First-principles data

With r2SCAN, we obtain for GdZr₆TaO₁₆ (I4̄m2) a mean atomic volume of 11.4 A^3/atom.

Calculations on La₄Si₄O₁₃ (Pc) with r2SCAN yield a bulk elastic modulus of 100 GPa.

With r2SCAN, we obtain for Mg31Pd2Zr15O64 (P1) a volumetric mass density of 3.89 g cm⁻³, a decomposition energy (negative if stable) of 117 meV/atom and a cohesion energy of 5.99 eV per atom.

With HSE06+D3, we obtain for KMo₂O₄F₅ (C2) a theoretical smallest direct gap of 5.84 eV, a theoretical E_g (with SOC) of 5.77 eV, a volumetric mass density of 3.10 g cm⁻³ and a decomposition energy (negative if stable) of 94 meV/atom.

Calculations on Sc₂W₃C₅ (R3̄m) with r2SCAN yield a volumetric mass density of 10.63 g cm⁻³, a decomposition energy (negative if stable) of 97 meV/atom, a cohesion energy of 7.32 eV per atom and a density of states at the Fermi energy of 0.37 per eV per atom.

With r2SCANh, we obtain for ZnUZr₂₂O₂₄N₁₆ (Pm) a theoretical band gap E_g of 2.66 eV.

Calculations on Gd₇Cu₁₆WO₃₂ (C2) with r2SCAN+U yield a mean atomic volume of 11.0 A^3/atom.

With HSE06, we obtain for BiInO3 (Pnma) a theoretical band gap E_g of 3.74 eV.